DFT results

With linear response in r2SCAN, we obtain for LiMg2Al2B10 (space group P6/mmm) an electron-phonon coupling λ of 0.43. With DFT (r2SCAN), we obtain for KVW2O9 (space group Cmm2) a volume of 13.8 Å³ per atom. Calculations on InZrCl4F (space group Pmmn) with r2SCAN+rVV10 yield a density of 3.47 g/cm³, an energy above competing phases of 28 meV/atom and a cohesive energy of 4.29 eV/atom. Calculations on Ta2BS2 (space group P-3m1) with DFT (r2SCAN) yield an energy above competing phases of 45 meV/atom. With r2SCAN, from the Fermi surface, we obtain for Ba2NiSi (space group Pmmn) a mean plasma frequency of 3.05 eV. With DFT (r2SCAN), we obtain for ZrCrSi (space group Pnma) a spin polarisation of the current, negative for the minority spin of 0.0 %, a lowest plasma frequency of any direction of 1.35 eV, a highest plasma frequency of any direction of 4.28 eV, a resistivity times mean free path of 20.4 10⁻¹⁶ Ω m², a resistivity times mean free path, along the best axis of 9.1 10⁻¹⁶ Ω m² and a resistivity times mean free path, along the worst axis of 59.1 10⁻¹⁶ Ω m². With DFT (r2SCAN), we obtain for MgAl2 (space group Immm) a volume of 18.0 Å³ per atom. Calculations on ThCoAsH2 (space group P6_3/mmc) with DFT (r2SCAN) yield a net moment of 0.00 μB per atom. With hybrid DFT (HSE06), we obtain for Cs2LiTl2Cl5 (space group I-4m2) a theoretical band gap of 3.86 eV. With r2SCAN+rVV10, we obtain for CdTlSb (space group Pnma) a density of 8.46 g/cm³, an energy above competing phases of -17 meV/atom, a cohesive energy of 2.27 eV/atom and a states at Fermi level of 0.01 per eV per atom. With phonons alone in r2SCAN, at 300 K, we obtain for ThCoSn (space group P-62m) a mean free path of electrons at 300 K in r2SCAN of 8.7 nm. Calculations on TiNb4In (space group P-3m1) with a learned potential, on a structure that the potential relaxed and DFT didn't yield a volume by a learned potential, on a structure that it relaxed and DFT didn't of 18.09 Å³ per atom, a formation energy by a learned potential, on a structure that it relaxed and DFT didn't of -0.019 eV per atom and an energy above rivals by a learned potential, on a structure that it relaxed and DFT didn't of 70 meV per atom.